Simulation summary

Q: What does PBE0-D3(BJ)/SMD//B3LYP-D4 give for the aqueous cleavage of the Si-N bond of Si(NH2)3-N(SiH3)2 (a cluster model of silicon nitride) by H3PO4 with H3O⁺ (3 further explicit waters, etchant at 1 mol/L, its parts already together, associative path) (remark: this method missed its lab check)?
A: The complexation free energy at 25 °C (reactant complex minus separated reactants) is -43.1 kJ mol⁻¹, the free energy of the Si–O bond-forming transition state TS1 relative to the isolated reactants at 25 °C is -21.0 kJ mol⁻¹, the ΔG for forming the first intermediate, an adduct, from the separate reactants at 25 °C is -104.5 kJ mol⁻¹, the Gibbs free energy of the second intermediate (adduct) relative to the separated reactants at 25 °C is -87.0 kJ mol⁻¹, the Gibbs energy of the third activated complex (Si-O bond forming) minus the summed Gibbs energies of the individual reactants at 25 °C is -75.5 kJ mol⁻¹ and the Gibbs energy of the third reaction intermediate (adduct) minus the summed Gibbs energies of the individual reactants at 25 °C is -115.1 kJ mol⁻¹.

Q: What does ωB97M-V/SMD//B3LYP-D4 give for the wet-etch step in which aqueous OH⁻ breaks the Si-H bond of SiGe (modeled as the cluster SiH(GeH3)2-H) (microsolvated by 3 extra waters, 1 mol/L etchant, associative route) (remark: this method missed its lab check)?
A: The complexation free energy at 25 °C (reactant complex minus separated reactants) is 31.4 kJ mol⁻¹, the free energy of the Si–O bond-forming transition state TS1 relative to the isolated reactants at 25 °C is 53.3 kJ mol⁻¹, the ΔG for forming the first intermediate, an adduct, from the separate reactants at 25 °C is 23.6 kJ mol⁻¹, the Gibbs free energy of TS2 (Si–H bond cleavage) relative to the separated reactants at 25 °C is 71.3 kJ mol⁻¹, the Gibbs free energy change at 25 °C from the separated reactants to the second intermediate, with the bond broken and a new group bonded to the central atom is 60.0 kJ mol⁻¹ and the G_rel of the product complex (25 °C, reference: infinitely separated reactants) is -58.2 kJ mol⁻¹.

Task: estimate the PBE0-D3(BJ)/SMD//B3LYP-D4 result for the aqueous oxidation of the Si-Si bond of Si(SiH3)(NH2)(OH)-SiH3 (a cluster model of silicon with nitrogen) by peracetic acid (3 extra explicit H2O, [etchant] = 1 M, multistep oxidation pathway) (remark: this method missed its lab check).
Answer: complexation free energy at 25 °C (reactant complex minus separated reactants) 12.7 kJ mol⁻¹, free energy of the Si–O bond-forming transition state TS1 relative to the isolated reactants at 25 °C 41.7 kJ mol⁻¹, ΔGIM relative to the sum of the isolated reactants (adduct intermediate, T = 25 °C) -6.2 kJ mol⁻¹, Gibbs energy of the second transition state relative to the separated reactants (2 Si-O bonds form, Si-Si breaks and O-O breaks, 25 °C) 17.4 kJ/mol and G_rel of the product complex (25 °C, reference: infinitely separated reactants) -522.6 kJ mol⁻¹

Task: estimate the ωB97M-V/C-PCM//B3LYP-D4 result for the titanium silicate model compound Si(OH)3-OTi(OH)3 undergoing Si–O cleavage by HF in aqueous medium (microsolvated by 3 extra waters, 1 mol/L etchant, associative route) (remark: this method missed its lab check; includes the metal's uptake of water; the metal may hold too few waters; forms with a further bridge, which can be much lower, were left out).
Answer: complexation free energy at 25 °C (reactant complex minus separated reactants) 23.7 kJ mol⁻¹, free energy of the Si–F bond-forming transition state TS1 relative to the isolated reactants at 25 °C 54.1 kJ mol⁻¹, ΔG for forming the first intermediate, an adduct, from the separate reactants at 25 °C 25.5 kJ mol⁻¹, ΔG of TS2 vs. separated reactants (H transfer, 25 °C) 48.3 kJ mol⁻¹, Gibbs free energy of the second intermediate (adduct) relative to the separated reactants at 25 °C 43.5 kJ mol⁻¹ and ΔG(TS3, Si–O cleavage) vs. separated reactants at 25 °C 42.3 kJ mol⁻¹

Task: estimate the PBE0-D3(BJ)/SMD//B3LYP-D4 result for the oxidation of SiH3–SnH3 (SiGeSn model cluster) at the Si–Sn bond by CH3COOOH(aq) (etchant conc. 1 M, single-step oxidation, 3 added explicit H₂O) (remark: this method missed its lab check).
Answer: complexation free energy at 25 °C (reactant complex minus separated reactants) 24.1 kJ mol⁻¹, Gibbs energy of the transition state relative to the separated reactants (Si-O forms, Sn-O forms, Si-Sn breaks, O-O breaks and 2 H transfers, 25 °C) 93.7 kJ/mol and G_rel of the product complex (25 °C, reference: infinitely separated reactants) -385.5 kJ mol⁻¹

Q: What does ωB97M-V/SMD//B3LYP-D4 give for the aqueous cleavage of the Sn-O bond of Sn(OH)3-OZn(OH)(H2O)2 (a cluster model of an oxide of In, Ga, Zn or Sn, such as IGZO or ITO) by HCl (reactants plus 3 explicit H2O, preformed etchant complex conc. 1 M, incoming group attaches to the metal first) (remark: this method missed its lab check; includes the metal's uptake of water; the metal may hold too few waters; forms with a further bridge, which can be much lower, were left out)?
A: The complexation free energy at 25 °C (reactant complex minus separated reactants) is -132.7 kJ mol⁻¹, the free energy of the Sn–Cl bond-forming transition state TS1 relative to the isolated reactants at 25 °C is -110.3 kJ mol⁻¹, the Gibbs free energy of the intermediate (bond intact, new non-water ligand on the metal) relative to the separated reactants at 25 °C is -153.7 kJ mol⁻¹, the Gibbs free energy of TS2 (Sn–O bond cleavage) relative to the separated reactants at 25 °C is -90.5 kJ mol⁻¹ and the G_rel of the product complex (25 °C, reference: infinitely separated reactants) is -110.6 kJ mol⁻¹.

Q: What does PBE0-D3(BJ)/SMD//B3LYP-D4 give for the aqueous cleavage of the Si-C bond of Si(OH)3-CH2Cl (a cluster model of a low-k film, as made or after a plasma) by OH⁻ (microsolvated by 3 extra waters, 1 mol/L etchant, associative route) (remark: this method missed its lab check)?
A: The complexation free energy at 25 °C (reactant complex minus separated reactants) is -15.7 kJ mol⁻¹, the G_rel of the Si–O bond-forming, H-transfer transition state TS1 (25 °C, zero at separated reactants) is 45.6 kJ mol⁻¹, the ΔGIM relative to the sum of the isolated reactants (adduct intermediate, T = 25 °C) is 19.5 kJ mol⁻¹, the Gibbs free energy change ΔG on going from the separated reactants to the second TS (Si–C scission and hydrogen transfer) at 25 °C is 84.8 kJ mol⁻¹ and the G_rel of the product complex (25 °C, reference: infinitely separated reactants) is -103.3 kJ mol⁻¹.

Task: estimate the ωB97M-V/C-PCM//B3LYP-D4 result for the aqueous cleavage of the Si-N bond of Si(SiH3)(NH2)2-NHSiH3 (a cluster model of silicon-rich nitride) by HF2⁻ (3 further explicit waters, etchant at 1 mol/L, associative path) (remark: this method missed its lab check).
Answer: complexation free energy at 25 °C (reactant complex minus separated reactants) 45.9 kJ mol⁻¹, free energy of the Si–F bond-forming transition state TS1 relative to the isolated reactants at 25 °C 52.7 kJ mol⁻¹, ΔG for forming the first intermediate, an adduct, from the separate reactants at 25 °C -18.6 kJ mol⁻¹, free energy of the second transition state (formation of the Si–F bond) relative to the isolated reactants at 25 °C 36.5 kJ mol⁻¹, Gibbs free energy of the second intermediate (adduct) relative to the separated reactants at 25 °C 11.2 kJ mol⁻¹ and free energy of the H-transfer transition state TS3 relative to the isolated reactants at 25 °C 33.2 kJ mol⁻¹

Q: What does r2SCAN-D4/SMD//B3LYP-D4 give for the cleavage of the Si-N bond in Si(OH)3-NH2 (a Si3N4 model cluster) by aqueous F⁻ (microsolvated by 4 extra waters, 1 mol/L etchant, associative route) (remark: this method missed its lab check)?
A: The complexation free energy at 25 °C (reactant complex minus separated reactants) is -0.6 kJ mol⁻¹, the free energy of the Si–F bond-forming transition state TS1 relative to the isolated reactants at 25 °C is 35.9 kJ mol⁻¹, the ΔG for forming the first intermediate, an adduct, from the separate reactants at 25 °C is 20.1 kJ mol⁻¹, the ΔG of TS2 vs. separated reactants (H transfer, 25 °C) is 24.8 kJ mol⁻¹, the Gibbs free energy of the second intermediate (adduct) relative to the separated reactants at 25 °C is 5.4 kJ mol⁻¹ and the free energy of the H-transfer transition state TS3 relative to the isolated reactants at 25 °C is 3.8 kJ mol⁻¹.

Task: estimate the LC-ωPBE-D3(BJ)/SMD//B3LYP-D4 result for the aqueous wet-etch step in which HF breaks the Ge-H bond of GeH(GeH3)2-H (a cluster model for germanium) (4 additional explicit water molecules, 1 M etchant, direct pathway without adduct formation) (remark: this method missed its lab check).
Answer: complexation free energy at 25 °C (reactant complex minus separated reactants) 24.2 kJ mol⁻¹, Gibbs free energy of activation for Ge–F bond formation, Ge–H bond cleavage and 5 H transfers at 25 °C relative to the separated reactants 145.5 kJ mol⁻¹ and G_rel of the product complex (25 °C, reference: infinitely separated reactants) 29.7 kJ mol⁻¹

Q: What does PBE0-D3(BJ)/SMD//B3LYP-D4 give for the oxidation of the Si–H bond in the SiGe cluster model Si(GeH3)2(OH)–H by HO2⁻ in water (3 extra explicit H2O, [etchant] = 1 M, multistep oxidation pathway) (remark: this method missed its lab check)?
A: The complexation free energy at 25 °C (reactant complex minus separated reactants) is -18.1 kJ mol⁻¹, the free energy of the Si–O bond-forming transition state TS1 relative to the isolated reactants at 25 °C is 24.6 kJ mol⁻¹, the ΔGIM relative to the sum of the isolated reactants (adduct intermediate, T = 25 °C) is -0.5 kJ mol⁻¹, the G_rel of TS2 (H–O formation + Si–H scission + O–O scission + H transfer, 25 °C, zero at isolated reactants) is 38.3 kJ mol⁻¹ and the G_rel of the product complex (25 °C, reference: infinitely separated reactants) is -436.8 kJ mol⁻¹.

Q: What does r2SCAN-D4/SMD//B3LYP-D4 give for Si(CH3)(OH)2–OSiH3 + H2SO4 (aqueous Si–O cleavage, low-k organosilicate cluster model) (with 3 extra water molecules treated explicitly, 1 mol L⁻¹ preassembled etchant, via an associative pathway) (remark: this method missed its lab check)?
A: The complexation free energy at 25 °C (reactant complex minus separated reactants) is 6.9 kJ mol⁻¹, the G_rel of the Si–O bond-forming, H-transfer transition state TS1 (25 °C, zero at separated reactants) is 62.6 kJ mol⁻¹, the ΔGIM relative to the sum of the isolated reactants (adduct intermediate, T = 25 °C) is 56.3 kJ mol⁻¹, the free energy of the second transition state (Si–O bond breaking and hydrogen transfer) with respect to the isolated reactants at 25 °C is 78.3 kJ mol⁻¹ and the G_rel of the product complex (25 °C, reference: infinitely separated reactants) is 29.3 kJ mol⁻¹.

Q: What does ωB97M-V/SMD//B3LYP-D4 give for the reaction Al(OH)2(H2O)-NHAl(OH)2(H2O) + CH3COOH (aq, Al-N cleavage, AlN cluster model) (extra explicit waters: 3, etchant: 1 M, path: new group binds to the metal first) (remark: this method missed its lab check; includes the metal's uptake of water; the metal may hold too few waters; forms with a further bridge, which can be much lower, were left out)?
A: The complexation free energy at 25 °C (reactant complex minus separated reactants) is -5.3 kJ mol⁻¹, the free energy of the Al–O bond-forming transition state TS1 relative to the isolated reactants at 25 °C is 13.2 kJ mol⁻¹, the Gibbs free energy of the intermediate (bond intact, new non-water ligand on the metal) relative to the separated reactants at 25 °C is -20.3 kJ mol⁻¹, the free energy of the second transition state (Al–N bond breaking and hydrogen transfer) with respect to the isolated reactants at 25 °C is 30.9 kJ mol⁻¹ and the G_rel of the product complex (25 °C, reference: infinitely separated reactants) is -45.1 kJ mol⁻¹.

Task: estimate the LC-ωPBE-D3(BJ)/SMD//B3LYP-D4 result for the aqueous cleavage of the Si-H bond of Si(SiH3)(PH2)(OH)-H (a cluster model of silicon with phosphorus) by water (pure water, 3 explicit water molecules added, via the associative pathway) (remark: this method missed its lab check).
Answer: complexation free energy at 25 °C (reactant complex minus separated reactants) 11.4 kJ mol⁻¹, ΔGIM relative to the sum of the isolated reactants (adduct intermediate, T = 25 °C) 84.7 kJ mol⁻¹, ΔG‡ of TS2 (Si–H scission with H transfer, 25 °C) measured from the separated reactants 99.2 kJ mol⁻¹ and G_rel of the product complex (25 °C, reference: infinitely separated reactants) -61.4 kJ mol⁻¹

Task: estimate the ωB97M-V/C-PCM//B3LYP-D4 result for the aqueous cleavage of the Si-N bond of SiH3-NHSiH3 (a cluster model of hydrogen-rich nitride or polysilazane) by HF2⁻ (3 further explicit waters, etchant at 1 mol/L, associative path) (remark: this method missed its lab check).
Answer: complexation free energy at 25 °C (reactant complex minus separated reactants) 31.2 kJ mol⁻¹, G_rel of the Si–F bond-forming, H-transfer transition state TS1 (25 °C, zero at separated reactants) 54.4 kJ mol⁻¹, ΔGIM relative to the sum of the isolated reactants (adduct intermediate, T = 25 °C) 4.8 kJ mol⁻¹ and G_rel of the product complex (25 °C, reference: infinitely separated reactants) -22.3 kJ mol⁻¹

Q: What does PBE0-D3(BJ)/SMD//B3LYP-D4 give for aqueous In-As scission with OH⁻ as the etching species (InCl2(H2O)-AsH2 cluster for InAs) (3 additional explicit water molecules, 1 M etchant, hydrolysis) (remark: this method missed its lab check; includes the metal's uptake of water; the metal may hold too few waters)?
A: The complexation free energy at 25 °C (reactant complex minus separated reactants) is -41.1 kJ mol⁻¹, the Gibbs energy of the first transition state relative to the separated reactants (3 H transfers, 25 °C) is 69.9 kJ/mol, the ΔG of INT relative to isolated reactants at 25 °C (bond uncleaved, no new non-water ligand on the metal) is 19.5 kJ mol⁻¹, the Gibbs free energy of TS2 (In–As bond cleavage) relative to the separated reactants at 25 °C is 23.0 kJ mol⁻¹ and the G_rel of the product complex (25 °C, reference: infinitely separated reactants) is 19.6 kJ mol⁻¹.

Q: What does ωB97M-V/SMD//B3LYP-D4 give for the aqueous cleavage of the Si-O bond of Si(OH)2-O in the ring Si(OH)2O(Si(OH)2O)3 (a cluster model of SiO2) by HF2⁻ (3 further explicit waters, etchant at 1 mol/L, associative path) (remark: this method missed its lab check)?
A: The complexation free energy at 25 °C (reactant complex minus separated reactants) is -24.0 kJ mol⁻¹, the G_rel of the Si–F bond-forming, H-transfer transition state TS1 (25 °C, zero at separated reactants) is 22.1 kJ mol⁻¹, the ΔG for forming the first intermediate, an adduct, from the separate reactants at 25 °C is -3.1 kJ mol⁻¹, the ΔG of TS2 vs. separated reactants (H transfer, 25 °C) is 9.7 kJ mol⁻¹, the Gibbs free energy of the second intermediate (adduct) relative to the separated reactants at 25 °C is 7.9 kJ mol⁻¹ and the Gibbs energy of the third reaction intermediate (adduct) minus the summed Gibbs energies of the individual reactants at 25 °C is 13.6 kJ mol⁻¹.

Task: estimate the LC-ωPBE-D3(BJ)/SMD//B3LYP-D4 result for the aqueous cleavage of the Zr-O bond of Zr(OH)3-OSi(OH)3 (a cluster model of a silicate of Zr) by water (model with 3 extra explicit waters, bond hydrolysis in pure water) (remark: this method missed its lab check; includes the metal's uptake of water; the metal may hold too few waters; forms with a further bridge, which can be much lower, were left out).
Answer: complexation free energy at 25 °C (reactant complex minus separated reactants) -31.3 kJ mol⁻¹, Gibbs energy of the activated complex for zirconium–oxygen bond rupture minus that of the isolated reactants at 25 °C 18.6 kJ mol⁻¹ and G_rel of the product complex (25 °C, reference: infinitely separated reactants) -9.8 kJ mol⁻¹

Q: What does DLPNO-CCSD(T)/CBS//B3LYP-D4 plus ωB97M-V/SMD solvation give for aqueous Si-Cl bond hydrolysis in the halogen-etched Si model cluster SiH2(SiH3)-Cl (pure water, 3 explicit water molecules added, via the associative pathway) (remark: this method missed its lab check)?
A: The complexation free energy at 25 °C (reactant complex minus separated reactants) is 23.8 kJ mol⁻¹, the ΔGIM relative to the sum of the isolated reactants (adduct intermediate, T = 25 °C) is 23.7 kJ mol⁻¹, the Gibbs free energy of TS2 (Si–Cl bond cleavage with 2 H transfers) relative to the separated reactants at 25 °C is 35.4 kJ mol⁻¹ and the G_rel of the product complex (25 °C, reference: infinitely separated reactants) is 10.0 kJ mol⁻¹.

Q: What does r2SCAN-D4/SMD//B3LYP-D4 give for Si–C bond cleavage in SiF3-CH2SiH3 (SiC or SiCO cluster model) via acid hydrolysis with H3O⁺ in water (microsolvated by 3 extra waters, 1 mol/L etchant, associative route) (remark: this method missed its lab check; probably too high, as the hydronium must stay beside the bond)?
A: The complexation free energy at 25 °C (reactant complex minus separated reactants) is 36.8 kJ mol⁻¹, the ΔGIM relative to the sum of the isolated reactants (adduct intermediate, T = 25 °C) is 65.1 kJ mol⁻¹, the Gibbs energy of the second transition state relative to the separated reactants (Si-O forms, Si-C breaks and 3 H transfers, 25 °C) is 165.6 kJ/mol and the G_rel of the product complex (25 °C, reference: infinitely separated reactants) is -30.6 kJ mol⁻¹.

Task: estimate the r2SCAN-D4/SMD//B3LYP-D4 result for HF-mediated Si–N bond scission in the SiCN model cluster Si(CH3)2(NH2)-NHSiH3 in water (microsolvated by 3 extra waters, 1 mol/L etchant, associative route) (remark: this method missed its lab check).
Answer: complexation free energy at 25 °C (reactant complex minus separated reactants) -12.9 kJ mol⁻¹, free energy of the Si–F bond-forming transition state TS1 relative to the isolated reactants at 25 °C 8.4 kJ mol⁻¹, ΔG for forming the first intermediate, an adduct, from the separate reactants at 25 °C -26.9 kJ mol⁻¹, Gibbs free energy of the second intermediate (adduct) relative to the separated reactants at 25 °C 18.4 kJ mol⁻¹, Gibbs energy of the third activated complex (breaking of the Si-N bond and transfer of H) minus that of the separated reactants at 25 °C 19.2 kJ mol⁻¹ and G_rel of the product complex (25 °C, reference: infinitely separated reactants) -61.2 kJ mol⁻¹

Q: What does LC-ωPBE-D3(BJ)/SMD//B3LYP-D4 give for the aqueous cleavage of the Si-O bond of SiF3-OSiH3 (a cluster model of SiO2) by H2SO4 (3 further explicit waters, etchant at 1 mol/L, its parts already together, associative path) (remark: this method missed its lab check)?
A: The complexation free energy at 25 °C (reactant complex minus separated reactants) is 33.8 kJ mol⁻¹, the ΔG for forming the first intermediate, an adduct, from the separate reactants at 25 °C is 42.2 kJ mol⁻¹, the Gibbs free energy of the second intermediate (adduct) relative to the separated reactants at 25 °C is 61.8 kJ mol⁻¹, the ΔG(TS3, Si–O cleavage) vs. separated reactants at 25 °C is 69.8 kJ mol⁻¹ and the G_rel of the product complex (25 °C, reference: infinitely separated reactants) is 56.0 kJ mol⁻¹.

Task: estimate the PBE0-D3(BJ)/SMD//B3LYP-D4 result for the OH⁻-induced Si-Si cleavage of Si(OSiH3)3-SiH3 in water (a cluster model of the Si side of the Si/native oxide interface) (microsolvated by 3 extra waters, 1 mol/L etchant, associative route) (remark: this method missed its lab check).
Answer: complexation free energy at 25 °C (reactant complex minus separated reactants) 45.0 kJ mol⁻¹, G_rel of the Si–O bond-forming, H-transfer transition state TS1 (25 °C, zero at separated reactants) 47.1 kJ mol⁻¹, ΔG for forming the first intermediate, an adduct, from the separate reactants at 25 °C 10.9 kJ mol⁻¹, free energy of the Si–Si cleavage transition state TS2 at 25 °C relative to the reactants at infinite separation 37.0 kJ mol⁻¹, Gibbs free energy change at 25 °C from the separated reactants to the second intermediate, with the bond broken and a new group bonded to the central atom -6.6 kJ mol⁻¹ and G_rel of the product complex (25 °C, reference: infinitely separated reactants) -109.7 kJ mol⁻¹

Q: What does ωB97M-V/SMD//B3LYP-D4 give for the GeH(GeH3)F-H + HO2⁻ reaction (aqueous Ge–H oxidation, Ge cluster model) (3 extra explicit H2O, [etchant] = 1 M, multistep oxidation pathway) (remark: this method missed its lab check)?
A: The complexation free energy at 25 °C (reactant complex minus separated reactants) is 22.7 kJ mol⁻¹, the first transition-state Gibbs energy referenced to infinitely separated reactants (germanium–oxygen bond formation and 2 hydrogen transfers, 25 °C) is 31.8 kJ mol⁻¹, the ΔGIM relative to the sum of the isolated reactants (adduct intermediate, T = 25 °C) is -13.3 kJ mol⁻¹ and the G_rel of the product complex (25 °C, reference: infinitely separated reactants) is -388.0 kJ mol⁻¹.